Simulation summary

Crystal & Space group & System & Functional & Result \\
\hline
(10$\bar{1}$0)-oriented CoGa$_{2}$Al$_{6}$ surface & #189 & 11.8 Å thick film & r2SCAN+rVV10 & density of states within about 0.2 eV of the Fermi energy 0.380 states/eV per atom \\
Y$_{6}$Ru$_{5}$Ag & - & slab model of the (001) surface, ~7 Å thick ({110} of the parent cubic lattice), outermost Ru replaced by Fe & PBEsol & density of states within about 0.2 eV of the Fermi energy 1.695 states/eV per atom; spin polarization ratio near the Fermi energy -61.10 %; largest atomic spin magnetic moment 2.349 μ_B \\